Calculated properties

## Bi at the coincidence interface of Cu(111) with Ta-terminated WC-type TaN(0001), one solute atom per 0.66 nm², matched at 4:3 surface cells, rotated by 30°, TaN strained by -0.6% and -0.6%
DFT (PBEsol) results
remark: the same calculation in r2SCAN missed its lab check; an idealized interface, with no sites tried inside the TaN; the conductor would break within itself first
change in ideal work of separation per segregant atom, Rice-Wang thermodynamic model, segregant on the Cu fracture surface (negative if embrittling): -2.51 eV

## oxygen at the coincidence-lattice interface between the (001) faces of Mo and TiN, one impurity atom per 0.79 nm², near-coincidence match of 8:9 surface cells, in-plane rotation 45°, misfit accommodated by straining TiN -0.7% and -0.7%
RPBE results
remark: the same calculation in r2SCAN missed its lab check; an idealized interface, with no sites tried inside the TiN
change in ideal work of separation per segregant atom, Rice-Wang thermodynamic model, segregant on the Mo fracture surface (negative if embrittling): -1.77 eV

## Ta at the Σ9 (221)[1-10] symmetric tilt grain boundary in bcc Mo, one solute atom per 0.89 nm²
DFT (PBEsol) results
remark: only its sign in r2SCAN was checked against measurements
Rice-Wang strengthening energy per solute atom (positive = strengthening, negative = embrittling), solute left at its as-cleaved site: 0.34 eV

## C at the coincidence interface of Ir(111) with cubic (3C) SiC(111) terminated by Si, one impurity atom per 0.77 nm², near-coincidence match of 4:3 surface cells, in-plane rotation 30°, misfit accommodated by straining SiC 1.9% and 1.9%
RPBE results
remark: the same calculation in r2SCAN missed its lab check; an idealized interface, with no sites tried inside the SiC; the conductor would break within itself first
change in ideal work of separation per segregant atom, Rice-Wang thermodynamic model, segregant on the Ir fracture surface (negative if embrittling): -1.42 eV

## interstitial H at the coincidence interface of C54 TiSi2(001) with Si-terminated 3C-SiC(111), solute coverage of one atom per 0.59 nm², surface unit cells matched 3:7, relative rotation 10.7°, 1.6% and 1% strain on SiC, a < b < c setting
DFT (PBEsol) results
remark: the same calculation in r2SCAN missed its lab check; an idealized interface, with no sites tried inside the SiC
free-surface minus interface segregation energy per solute atom (Rice-Wang, negative = embrittling), with the solute on the TiSi2 fracture surface: -0.36 eV

## H segregant at the Σ11 (113)[1-10] STGB in fcc Ir, solute coverage of one atom per 0.86 nm²
RPBE results
remark: only its sign in r2SCAN was checked against measurements
Rice-Wang strengthening energy per solute atom (positive = strengthening, negative = embrittling), solute left at its as-cleaved site: -1.22 eV

## N at the (11-23)[1-100] symmetric tilt grain boundary in hcp Ru, one solute atom per 0.83 nm²
DFT (PBEsol) results
remark: only its sign in r2SCAN was checked against measurements
change in ideal work of separation per segregant atom, Rice-Wang thermodynamic model, segregant at its most favourable site on either fracture surface (negative if embrittling): -1.35 eV

## Cl substituting for Si at the coincidence interface of Si-terminated CoSi2(111) with bcc Ta(110), 1.22 nm² of interface per solute atom, supercell with 5:8 surface cells, rotation angle 24.7°, in-plane strains in Ta of 0.5% and -1.5%
RPBE results
remark: the same calculation in r2SCAN missed its lab check; an idealized interface, with no sites tried inside the Ta; the conductor would break within itself first
change in ideal work of separation per segregant atom, Rice-Wang thermodynamic model, segregant on the Ta fracture surface (negative if embrittling): -3.88 eV